Computed values

Q: What does r2SCAN meta-GGA give for CaNi2GeAs [I4mm, no. 107]?
A: The resistivity ρ at 300 K is 29.5 μΩ cm.